{"formula": "Y2Cu2Ag", "sg": "P4/mbm", "xc": "DFT-r2SCAN", "4d-projected electron count per Y site in the occupied bands": 2.2, "occupied Y 4d band centre relative to E_F [eV]": -2.06, "3d-projected electron count per Cu site in the occupied bands": 9.7, "occupied Cu 3d band centre relative to E_F [eV]": -3.43, "4d-projected electron count per Ag site in the occupied bands": 9.8, "occupied Ag 4d band centre relative to E_F [eV]": -4.93}
{"formula": "CaFNSr", "sg": "#160", "xc": "DFT-r2SCAN", "hull distance [meV per atom]": 72, "cohesive energy E_c [eV/atom]": 4.48, "calculated density [g/cm3]": 3.90}
{"formula": "AlH2P3O10·2H2O", "sg": "P2/c", "xc": "r²SCAN+rVV10", "electron mass 22° off the [10−1] direction [m0]": 0.49, "electron m* (∥ b) [m0]": 0.53, "[101]-direction electron mass [m0]": 0.55}
{"formula": "AlPd4Sn3Y2", "sg": "#115", "xc": "DFT-r2SCAN", "unscreened plasma energy of the conduction electrons [eV]": 4.82, "minimum unscreened plasma energy over polarizations [eV]": 3.94, "lowest plasmon energy [eV]": 13.48, "−ε′/ε″ (633 nm)": 0.44, "solar absorptance at zero transmittance [%]": 40, "visible light transmission (VLT) through a 10 nm film [%]": 40}